[HSE06] monoclinic hafnium(IV) oxide (P21/c), Y(Hf)–V(O), O site surrounded by 3 Hf atoms averaging 2.08 Å away, m_tot(q = +1) = 0 μB, m_tot(q = 0) = 1 μB, q = 0 not in its ground-state configuration (remark: such barriers missed their lab check, and real ones can be far lower): Marcus capture barrier (electron capture at charge +1) = 0.05 eV
[HISS] elemental silicon (Si), Zn(Si)–C(i), spin state with total moment 0 μB for defect charge 0 and 1 μB for defect charge -1, metastable form of the defect at charge -1 (remark: it has rearranged away from the named sites; the same atoms are lower as another defect; one charge would lose its carrier to a band; from an extrapolated curve; such barriers missed their lab check, and real ones can be far lower): Marcus capture barrier (electron capture at charge 0) = 0.05 eV
[DD-r²SCAN] rutile tin(IV) oxide (P42/mnm), Mg(Sn) defect, M_tot = 2 μ_B at q = 0, M_tot = 1 μ_B at q = -1 (remark: the carrier changes its orbital on the way; such barriers missed their lab check, and real ones can be far lower): Marcus capture barrier (electron capture at charge 0) = 0.21 eV, Marcus capture barrier (hole capture at charge -1) = 0.02 eV